Within r²SCAN, cubic MgO [#225] (in tension along [110], other stresses relaxed) is found to have a lowest phonon frequency at 15% tensile strain (small-supercell wavevectors, translational modes excluded, negative if imaginary) of 1.58 THz. Within r2SCAN-D4//ωB97X-D3(BJ), the gas-phase dissociative ionization e⁻ + RhCp(CO)(PF3) → RhCp(PF3) + CO⁺ + 2 e⁻ (remark: not checked against measurements; a ground state's spin is unsure) is found to have a thermochemical onset at 0 K of 16.56 eV. polar o-ZrO₂ with 6.25% of the cations replaced by Y and 1.56% of the O sites left vacant as compensation ((001) film at +2% biaxial strain, one quasi-random Zr30Y2O63 cell, lowest unconstrained path found for polarization reversal in 32 formula units) was studied in LDA (remark: not checked against measurements; the path passes a structure below both polar states), where its ferroelectric switching energy barrier equals 15.8 meV per formula unit. the gas-phase dissociation Rh(Me-amd)2 → Rh(Me-amd) + Me-amd (Me-amd: N,N'-dimethylacetamidinato) was studied in B2GP-PLYP-D3(BJ)//ωB97X-D3(BJ) (remark: not checked against measurements; a ground state's spin is unsure; spin-contaminated), where its bond dissociation energy at 0 K equals 4.22 eV.